Calculated properties

When Ti4MoC4 in I4/m is calculated with DFT-r2SCAN, the states at the Fermi level is 0.41 per eV per atom. We ran r²SCAN+rVV10 on Ba6As2PS in P2_1/c and found that its states at the Fermi level is 0.33 per eV per atom. We ran DFT-r2SCAN on La3InC in Pm-3m and found that its states at the Fermi level is 0.55 per eV per atom. When ScZrAg in Cmcm is calculated with DFT-r2SCAN, the states at the Fermi level is 0.91 per eV per atom. We ran DFT-r2SCAN on Y4GaS3 in I4/mmm and found that its states at the Fermi level is 0.23 per eV per atom. When YZrAu4 in P4/mmm is calculated with DFT-r2SCAN, the states at the Fermi level is 0.33 per eV per atom. We ran DFT-r2SCAN on Ba2RhPt3Sn4 in P-4m2 and found that its states at the Fermi level is 0.54 per eV per atom. When YRh3O6 in Cmmm is calculated with DFT-r2SCAN, the states at the Fermi level is 0.27 per eV per atom. We ran DFT-r2SCAN on LaNiP in I41md and found that its states at the Fermi level is 0.48 per eV per atom. We ran DFT-r2SCAN on BaAgGa2 in R-3m and found that its states at the Fermi level is 0.67 per eV per atom. When Ag3Te in I4/mmm is calculated with DFT-r2SCAN, the states at the Fermi level is 0.16 per eV per atom. When LiSn2Br6 in Pnnm is calculated with r²SCAN+rVV10, the states at the Fermi level is 0.32 per eV per atom.